DFT results

At the DLPNO-CCSD(T)/CBS//B3LYP-D4 plus ωB97M-V/SMD solvation level, the aqueous cleavage of the Ga-N bond of [Ga(OH)3-NH2]⁻ (a cluster model of GaN in an alkali) by F⁻ (with 3 extra explicit water molecules and 1 M etchant, route where the new group first attaches to the metal) (remark: this method missed its lab check; the change with temperature is unreliable; continuum solvation is poor at so high a charge; the metal has fewer neighbors than in many solids, so may react far more easily than its film; the metal may hold too few waters; ωB97M-V's barriers on metals are below measured ones) shows a log10 of the Eyring rate per bond in s⁻¹ (80 °C, 1 mol/L of etchant) of 2.3. At the PBE0-D3(BJ)/SMD//B3LYP-D4 level, the aqueous cleavage of the Sn-O bond of Sn(CH3)(OH)2-OSn(OH)2CH3 (a cluster model of a tin-oxo resist) by Cl⁻ (with 3 extra explicit water molecules and 1 M etchant, route where the new group first attaches to the metal) (remark: this method missed its lab check; the change with temperature is unreliable; the metal has fewer neighbors than in many solids, so may react far more easily than its film; the metal may hold too few waters; ωB97M-V's barriers on metals are below measured ones; forms with a further bridge, which can be much lower, were left out) shows a log10 of the Eyring rate per bond in s⁻¹ (80 °C, 1 mol/L of etchant) of 9.0. At the PBE0-D3(BJ)/SMD//B3LYP-D4 level, the aqueous cleavage of the Si-F bond of Si(OSiH3)3-F (a cluster model of fluorinated SiO2) by water (helped by NH4⁺) (3 extra explicit H2O, [etchant] = 1 M, associative pathway) (remark: this method missed its lab check; the change with temperature is unreliable) shows a log10 of the Eyring rate per bond in s⁻¹ (80 °C, 1 mol/L of etchant) of -1.4. According to LC-ωPBE-D3(BJ)/SMD//B3LYP-D4, the hydrolysis of the Ge-Ge bond in Ge(GeH₃)₂F-GeH₃ (a cluster model of germanium) in aqueous solution (direct mechanism in pure water, no adduct, 3 extra explicit H2O) (remark: this method missed its lab check; the change with temperature is unreliable; a lower path may exist; ωB97M-V's barriers for Ge and SiGe are far above those from measured etch rates) has a log10 of the Eyring rate per bond in s⁻¹ (80 °C, in pure water) of -12.8 and a log10 of the Eyring rate per bond in s⁻¹ (160 °C, in pure water) of -9.5.